Compound, Symmetry, Functional, Result
CrNbTi, "Imma, no. 74", r2SCAN, elastic tensor component C44 50.1 GPa; elastic tensor component C55 29.0 GPa; elastic tensor component C66 52.9 GPa
C6H8Be2F6N4, "C2/c, no. 15", r2SCAN+rVV10 shifted to the HSE06 gap, "absorption threshold for vertical transitions at α = 1 μm⁻¹ 5.08 eV; calculated onset energy in excess of the band gap Eg 0.31 eV; absorption threshold for vertical transitions at α = 10 μm⁻¹ 5.26 eV; direct absorption coefficient at 589 nm 0.00 per μm; ideal solar cell efficiency η (thickness L = 0.5 μm, direct absorption) 0.0 %"
HfGaTe, "P4/nmm, no. 129", r2SCAN, 4s-projected electron count per Ga site in the occupied bands 1.1; centre of gravity of the occupied Ga 4s states with respect to the Fermi energy -6.03 eV; 4p-projected electron count per Ga site in the occupied bands 2.2; centre of gravity of the occupied Ga 4p states with respect to the Fermi energy -2.66 eV; 5d-projected electron count per Hf site in the occupied bands 3.1; centre of gravity of the occupied Hf 5d states with respect to the Fermi energy -2.46 eV
Ac2O4, "C2/m, no. 12", HSE06, calculated minimum direct band gap 5.31 eV; calculated Eg^SOC 4.97 eV; calculated spin-orbit-corrected direct band-gap energy 5.24 eV
PaAcBa2As4, "P2/m, no. 10", r2SCAN+rVV10, E_form -1.46 eV per atom
Al4Ir3MgLa2, "P-4m2, no. 115", r2SCAN, ε2 at 3 eV excluding the intraband (Drude) term 13; ε2 at 5 eV excluding the intraband (Drude) term 7.4
Pt3Co2, "I4/mmm, no. 139", r2SCAN, electronic density of states at the Fermi level N(EF) 0.68 per eV per atom
Ca2Pd3GaGe4, P-4m2, r2SCAN, 4s-projected electron count per Ge site in the occupied bands 1.5; centre of gravity of the occupied Ge 4s states with respect to the Fermi energy -8.72 eV; 4p-projected electron count per Ge site in the occupied bands 3.0; centre of gravity of the occupied Ge 4p states with respect to the Fermi energy -3.24 eV
La4YMg, P4/mmm, r2SCAN, energy width ΔE of the hyperbolic window 0.00 eV; average interband dielectric loss factor ε″ over the 800–2500 nm band 45
AlPt3La2Ge4, "P-4m2, no. 115", r2SCAN, reflectance (λ = 450 nm) 47 %; reflectance (λ = 550 nm) 46 %; reflectance (λ = 633 nm) 45 %; reflectance (λ = 650 nm) 46 %
RbAsBrF3, "P-1, no. 2", r2SCAN, V/N 22.0 Å3/atom
In4LaSr2Ba, "R-3m, no. 166", r2SCAN, elastic tensor component C11 66.4 GPa; elastic tensor component C12 21.9 GPa; elastic tensor component C13 14.9 GPa; elastic tensor component C33 65.1 GPa; elastic tensor component C44 16.4 GPa; elastic tensor component C14 -10.8 GPa
L21 InAu2Lu, -, r2SCAN, absorption cross section per unit volume of a small sphere in water from 400 to 700 nm 29 μm²/μm³; absorption cross section per unit volume of a small sphere in water from 700 to 1350 nm 2.6 μm²/μm³
Cu2InGeTe4, I-42m, r2SCAN+rVV10, ε2 at 3 eV excluding the intraband (Drude) term 10; ε2 at 5 eV excluding the intraband (Drude) term 8.1
Ir6NbTi5, "Immm, no. 71", r2SCAN, 3d-projected electron count per Ti site in the occupied bands 2.8; centre of gravity of the occupied Ti 3d states with respect to the Fermi energy -2.65 eV; 4d-projected electron count per Nb site in the occupied bands 4.3; centre of gravity of the occupied Nb 4d states with respect to the Fermi energy -2.41 eV; 5d-projected electron count per Ir site in the occupied bands 7.9; centre of gravity of the occupied Ir 5d states with respect to the Fermi energy -3.42 eV
CaY2Te3, Immm, r2SCAN+rVV10, V/N 29.6 Å3/atom
Cr5WV6, "Cmmm, no. 65", r2SCAN, log-log slope of magnetic moment versus volume 7.18; bulk modulus (K) 125 GPa
La4SbPSe2, P2/m, r2SCAN+rVV10, ε2 at 0.5 eV excluding the intraband (Drude) term 10; ε2 at 0.75 eV excluding the intraband (Drude) term 4.8; ε2 at 1 eV excluding the intraband (Drude) term 2.1; ε2 at 1.25 eV excluding the intraband (Drude) term 1.1; ε2 at 1.5 eV excluding the intraband (Drude) term 0.75; ε2 at 2 eV excluding the intraband (Drude) term 2.9
Sr3Zn4Sn2, C2/m, r2SCAN, position of the reflectivity dip 410 nm; reflectivity at the bottom of the spectral dip 35 %
Re2Tm, "P6_3/mmc, no. 194", r2SCAN, absorption cross section per unit volume of a small sphere in water from 400 to 700 nm 13 μm²/μm³; absorption cross section per unit volume of a small sphere in water from 700 to 1350 nm 3.4 μm²/μm³
RhBiO3, "C2/m, no. 12", r2SCAN, effective mass of electrons 0.58 mₑ
Ga2Nb5Ge, "I4/mcm, no. 140", r2SCAN, mean Bader atomic volume of niobium 16.4 Å³; mean Bader atomic volume of gallium 16.5 Å³; mean Bader atomic volume of germanium 19.8 Å³
V2B3, "Cmcm, no. 63", r2SCAN, ε2 at 3 eV excluding the intraband (Drude) term 16; ε2 at 5 eV excluding the intraband (Drude) term 9.8
Zn5Cu5Ca2, "Pmmm, no. 47", r2SCAN, 3d-projected electron count per Cu site in the occupied bands 9.8; centre of gravity of the occupied Cu 3d states with respect to the Fermi energy -3.18 eV; 3d-projected electron count per Zn site in the occupied bands 10; centre of gravity of the occupied Zn 3d states with respect to the Fermi energy -7.55 eV